First-principles data

- interstitial H atom in the vicinity of the a-La$_{2}$O$_{3}$/a-SiO$_{2}$ interface, d = 3.0 Å from interface 2 into a-La$_{2}$O$_{3}$, first shell: 1 La / 1 O (charge +1), 3 La (charge -1): HSE06 (remark: one site in one model; shallow levels aren't counted; its depth differs with its charge) stable charge with the Fermi level at the VBM of amorphous La2O3 1 e, stable charge with the Fermi level at the CBM of amorphous La2O3 -1 e